tetragonal Rb2VF4 [#139], -0.5% biaxial strain parallel to (001) by PBEsol => net magnetization 0.00 μB/atom
orthorhombic RuRhPtAl3 [#38], -3% biaxial strain parallel to (001) by TM => near-Fermi-level density of states (DOS, window half-width ≈ 0.2 eV) 0.203 states/eV per atom
rhombohedral SnZrF6 [#148] by evGW0@r2SCAN => theoretical VBM–CBM gap 7.85 eV
trigonal Fe3Ti2Si [#164] by LDA => bulk modulus B_0 254 GPa
tetragonal V2Tl [#139], in the unit cell of Nb2Tl by optB88-vdW => near-Fermi-level density of states (DOS, window half-width ≈ 0.2 eV) 1.107 states/eV per atom, avg. Fermi velocity v_F 2.602 10⁵ m/s
tetragonal ZrIr2Zn [#123], +1.5% biaxial strain parallel to (110) by PBEsol (remark: without LO-TO splitting) => maximum zone-center phonon frequency (no LO-TO splitting) 223 1/cm
Pb2ZrTiO6 [Cm], -3% biaxial strain in the (010) plane by PBEsol (remark: without LO-TO splitting) => maximum zone-center phonon frequency (no LO-TO splitting) 793 1/cm
spinel MgIn2Se4 by SCAN => theoretical direct gap E_g,dir 1.388 eV
orthorhombic Hf2ScMn3Ge3 [#38] by optB88-vdW (remark: doubtful: it includes the strain energy of another functional's geometry) => ΔE_f -0.50 eV per atom
orthorhombic B4PAsSb2 [#38] by r2SCAN => theoretical VBM–CBM gap 0.81 eV
γ′-TiCo3 by PBEsol (remark: doubtful: the run may have ended in a false, metastable or unconverged electronic or spin state) => near-Fermi-level density of states (DOS, window half-width ≈ 0.2 eV) 1.331 states/eV per atom, spin polarization P close to the Fermi level -42.51 %, largest atomic spin magnetic moment 0.948 μ_B
Pb5S4Te [R-3m], +1% biaxial strain in the (11-20) plane by HSE06 (remark: without LO-TO splitting) => maximum zone-center phonon frequency (no LO-TO splitting) 228 1/cm